Computed values

[GGA-PBEsol] AgSn2 in I4/mcm, fixed AgIn2 cell: avg. NN distance rNN = 2.890 Å, avg. NN distance at the Sn site (15 neighbors) = 3.339 Å
[r²SCAN] Ni3Co in Pm-3m, fixed Ni3Sn cell: avg. NN distance rNN = 2.608 Å, avg. NN distance at the Co site (12 neighbors) = 2.608 Å
[r²SCAN] La2Ag4ZnIn3 in Amm2, +4.5% shear strain between [100] and [010]: avg. NN distance rNN = 2.779 Å, shortest La–X distance (X in the first shell) = 3.410 Å, longest La–X distance (X = first-shell neighbor) = 4.234 Å
[r²SCAN] AuSiAs in R3m, +3% uniaxial strain along [11-20], other dimensions held: avg. NN distance rNN = 2.338 Å, shortest Au–X distance (X in the first shell) = 2.318 Å, longest Au–X distance (X = first-shell neighbor) = 2.497 Å
[r²SCAN] BaIn2TeSe3 in C2, (100) biaxial strain, ε∥ = -3%, ε⊥ = 0: avg. NN distance rNN = 2.732 Å, shortest Ba–X distance (X in the first shell) = 3.321 Å, longest Ba–X distance (X = first-shell neighbor) = 3.528 Å
[HSE] CuAlSnSe4 in I-4, (001) biaxial strain, ε∥ = +2%, ε⊥ = 0: avg. NN distance rNN = 2.449 Å, shortest Al–X distance (X in the first shell) = 2.419 Å, longest Al–X distance (X = first-shell neighbor) = 2.419 Å
[r²SCAN] dibarium germanate in I4/mmm, fixed Ba2SnO4 cell: avg. NN distance rNN = 2.180 Å, avg. NN distance at the Ge site (6 neighbors) = 2.003 Å
[HSE06+D3] C2HgN2S2 in P21/c, on the lattice of C2HgN2Se2: avg. NN distance rNN = 1.480 Å, mean first-shell distance ⟨R⟩ for the S site = 1.663 Å
[r2SCAN+D3(BJ)] VMo2TaS8 in Pmm2, +3% [010]/[100] shear strain: avg. NN distance rNN = 2.388 Å, shortest V–X distance (X in the first shell) = 2.348 Å, longest V–X distance (X = first-shell neighbor) = 2.374 Å
[r²SCAN] spinel titanium disulphide, (110) biaxial strain, ε∥ = -2.25%, ε⊥ = 0: avg. NN distance rNN = 2.406 Å, shortest Ti–X distance (X in the first shell) = 2.404 Å, longest Ti–X distance (X = first-shell neighbor) = 2.418 Å
[r²SCAN] CaLa2Mg in P4mm, fixed CaLa2Zn cell: avg. NN distance rNN = 3.398 Å, avg. NN distance at the Mg site (8 neighbors) = 3.367 Å
[r²SCAN] ScGaCO in P63mc, fixed ScAlCO cell: avg. NN distance rNN = 1.992 Å, avg. NN distance at the Ga site (4 neighbors) = 1.994 Å
[r²SCAN] ZrNbN2 in P4/mmm, +2.25% shear strain between [110] and [001]: avg. NN distance rNN = 2.248 Å, shortest N–X distance (X in the first shell) = 2.248 Å, longest N–X distance (X = first-shell neighbor) = 2.252 Å
[r²SCAN] strontium tin oxide in Imma, +2.25% [010]/[100] shear strain: avg. NN distance rNN = 2.144 Å, shortest Sr–X distance (X in the first shell) = 2.505 Å, longest Sr–X distance (X = first-shell neighbor) = 2.697 Å
[r²SCAN] Au3AgZn4 in R-3m, +1.12% [0001]/[11-20] shear strain: avg. NN distance rNN = 2.690 Å, shortest Zn–X distance (X in the first shell) = 2.677 Å, longest Zn–X distance (X = first-shell neighbor) = 3.163 Å
[r²SCAN] Sr3Lu2Ag2O5Se2 in I4/mmm, fixed Sr3Sc2Ag2O5Se2 cell: avg. NN distance rNN = 2.392 Å, avg. NN distance at the Lu site (5 neighbors) = 2.088 Å
[r²SCAN] MoGeAs in P4/nmm, fixed NbGeAs cell: avg. NN distance rNN = 2.657 Å, avg. NN distance at the Mo site (9 neighbors) = 2.736 Å
[r²SCAN] V2CN in Amm2, fixed Ta2CN cell: avg. NN distance rNN = 2.044 Å, mean first-shell distance ⟨R⟩ for the V site = 2.166 Å
[r²SCAN] strontium hafnium oxide in R-3, fixed CaHfO3 cell: avg. NN distance rNN = 2.084 Å, avg. NN distance at the Sr site (6 neighbors) = 2.438 Å
[HSE] Sc2GaN3 in C2/c, fixed Sc2InN3 cell: avg. NN distance rNN = 2.218 Å, avg. NN distance at the Ga site (6 neighbors) = 2.253 Å
[r²SCAN] Rb2AgRhH6 in P-3m1, (0001) biaxial strain, ε∥ = -4.5%, ε⊥ = 0: avg. NN distance rNN = 1.965 Å, shortest H–X distance (X in the first shell) = 1.669 Å, longest H–X distance (X = first-shell neighbor) = 1.669 Å
[r²SCAN] Ruddlesden-Popper distrontium titanate in I4/mmm, +2.4% [110]/[001] shear strain: avg. NN distance rNN = 2.109 Å, shortest Sr–X distance (X in the first shell) = 2.478 Å, longest Sr–X distance (X = first-shell neighbor) = 2.769 Å
[r²SCAN] CsKHgF6 in P3m1, fixed CsRbHgF6 cell (remark: doubtful: two programs disagree under PBEsol): avg. NN distance rNN = 2.277 Å
[r2SCAN+D3(BJ)] TiSnPtS6 in P3m1, +1.8% [1-100]/[11-20] shear strain: avg. NN distance rNN = 2.448 Å, shortest S–X distance (X in the first shell) = 2.380 Å, longest S–X distance (X = first-shell neighbor) = 2.548 Å